First-principles data

| Crystal | Symmetry | Case | Functional | Remark | ΔH_f [eV per atom] |
|---|---|---|---|---|---|
| Hf4Ni7Ge6 | Im-3m | - | PBE | - | -0.58 |
| WTiMo2Te8 | Cm | - | rev-vdW-DF2 | - | -0.27 |
| Ni3N | P6322 | - | PET-OMat-S (machine-learned potential) | - | 0.01 |
| HfMo2N3 | C2/m | C2/m order with 33% unlike pairs | PBEsol | - | -0.89 |
| Ge4AlInN2 | P-6m2 | - | PBEsol | - | 0.22 |
| La2YScO6 | P3m1 | - | AM05 | - | -3.33 |
| Mn3Al | I4/mmm | - | PBE | doubtful: it includes the strain energy of another functional's geometry | -0.15 |
| ordered Si0.5Ge0.5O2 | P-421m | - | r2SCAN | doubtful: it includes the strain energy of another functional's geometry | -2.36 |
| AlB5N5P | Cm | - | LDA | doubtful: it includes the strain energy of another functional's geometry | -1.14 |
| LuSe | F-43m | - | PBEsol | - | -1.17 |
| CoPd3Si4 | P4mm | - | PBEsol | doubtful: it includes the strain energy of another functional's geometry | -0.54 |
| Lu6Co2In | Immm | - | PBE | - | -0.31 |
| YScN2 | P4/mmm | - | optB86b-vdW | - | -1.98 |
| CoNi7Al8 | Pmmm | - | MACE-MPA-0 (machine-learned potential) | - | -0.65 |
| Li3Hf2Ir3B | R3m | - | WC | doubtful: it includes the strain energy of another functional's geometry | -0.40 |
| TaIrO4 | P21/c | - | PBEsol | - | -1.79 |